At the HSE06 level, the (001) surface of BaRh4Sn6 (space group I-42m) (9.6 Å film) shows a density of states within about 0.2 eV of the Fermi energy of 0.434 states/eV per atom.

At the rVV10 level, P substituting for Te (site 2 of 5) in TiPt4Se5Te5 (space group P3m1) (6.67% P) shows a density of states within about 0.4 eV of the Fermi energy of 0.426 states/eV per atom, a spin polarization near E_F of 9.31 % and a largest atomic spin magnetic moment of 0.205 Bohr magnetons.

At the PBEsol level, PdNi2Al3 (space group P4/mmm) shows a formation enthalpy of -0.74 eV per atom.

According to SevenNet-l3i5 (machine-learned potential), Ni3PtAg5 (space group Imm2) has a transverse elastic wave velocity in the polycrystal of 1.740 km/s and a Θ_D (elastic) of 234.4 K.